First-principles data

With DFT (PBEsol), we obtain for Y5AlSi6O21 (C2) a mass density of 4.02 g/cm^3 and an E_compound − E_competing phases of 17 meV/atom. With HSE06 hybrid DFT, we obtain for Ni13Fe2O16 (C2/m) a mass density of 6.43 g/cm^3 and an E_compound − E_competing phases of 40 meV/atom.